Calculated properties

According to r2SCAN, the zirconium molybdenum boride ZrMo2B4 in Immm has a density of states within about 0.2 eV of the Fermi energy of 0.344 states/eV per atom.
At the r2SCAN+SOC level, the (11-20) facet of LaYSeS in R3m (12.1 Å slab) shows a density of states within about 0.2 eV of the Fermi energy of 0.476 states/eV per atom.
At the r2SCAN level, the (101) facet of titanium tantalum silicide Ti2TaSi2 in P4/mbm (9.0 Å slab) shows a density of states within about 0.2 eV of the Fermi energy of 0.634 states/eV per atom.
At the r2SCAN+SOC level, the (100) facet of Hf2Zr2CN in Cmmm (11.3 Å slab) shows a density of states within about 0.2 eV of the Fermi energy of 0.653 states/eV per atom.